Computed values

Within PBEsol, ZrPt (space group Pm-3m, no. 221) (remark: doubtful) is found to have a mean Fermi velocity of 5.715 10⁵ m/s. IrPtCoAl<sub>3</sub> (space group P4mm, no. 99) was studied in PBEsol, where its volume equals 13 Å³ per atom. Sn<sub>2</sub>SSe<sub>3</sub> (space group P-3m1, no. 164) (-1% strain applied along the [1-100] axis) was studied in PBE+D3(BJ), where its lattice constant a equals 3.771 Å, its lattice constant c equals 23.90 Å, its density equals 5.677 g/cm³, its mean distance to the nearest neighbour equals 2.674 Å, its shortest distance from Se to its first shell of neighbours equals 2.704 Å and its longest distance from Se to its first shell of neighbours equals 2.719 Å. InGa2AlO6 (space group R3) was studied in RPBE (remark: doubtful), where its hole mass (harmonic mean over directions) equals 1.508 m_e. Ta<sub>2</sub>NbN<sub>3</sub> (space group Pmm2, no. 25) (uniaxial ε_[010] = +3%, ε<sub>⊥</sub> = 0) was studied in PBE, where its density of states within about 0.4 eV of the Fermi level equals 0.121 states/eV per atom. Within LDA, Sr2LaNbO6 (space group Amm2) is found to have a volume of 17 Å³ per atom. Within HSE06@PBE, AgBiNH (space group R3m, no. 160) is found to have a calculated smallest direct gap of 1.684 eV. Within PBE, CoPtCu (space group I4mm, no. 107) is found to have a net moment of 0.7 μB per atom.